Simulation summary

LaTh3Zn2 in No. 42, Va_La×, 24-atom cell, μ_i = μ_i(pure element)
functional: AM05
remark: doubtful: it includes the strain energy of another functional's geometry
ΔE_f: 2.76 eV